Calculated properties

Calculations on Zn3Al2S6 [R3] (absolute temperature 600 K) with r2SCAN meta-GGA yield a median mean free path of heat-carrying phonons of 100 nm, a v_median of heat-carrying phonons of 2.8 km s⁻¹ and a median heat-carrier lifetime of 29 ps.
Calculations on CuZn2F6 [P21/c] (at 300 K) with r2SCAN meta-GGA yield a lattice contribution to the thermal conductivity parallel to a of 3.7 W/(m·K), a b-axis lattice thermal conductivity of 1.9 W/(m·K) and a κph ∥ c of 3.2 W/(m·K).
With PBEsol on HSE06 bands+SOC, we obtain for electrons in the conduction band of lead sulphide [Pnma] an effective DOS at 300 K of 0.99 ×10¹⁹ per cm³, a S (model, 1e18 cm⁻³, 300 K) of -390 μV/K, a modelled peak thermoelectric power factor at 300 K of 7.9 μW/(cm K²), an optical dielectric constant of 11.9, a static dielectric constant of 50.5 and a high-energy cut-off of the phonon spectrum of 31 meV.
Calculations on hole transport in ordered In1.5Ga0.5O3 [Cmc21] with HSE06+SOC yield a Seebeck coefficient at 300 K and a carrier concentration of 1e+18 cm⁻³ of 684 μV/K, a Seebeck coefficient at 300 K and a carrier concentration of 1e+19 cm⁻³ of 485 μV/K, a Seebeck coefficient at 300 K and a carrier concentration of 1e+20 cm⁻³ of 288 μV/K and a Seebeck coefficient at 300 K and a carrier concentration of 1e+21 cm⁻³ of 92 μV/K.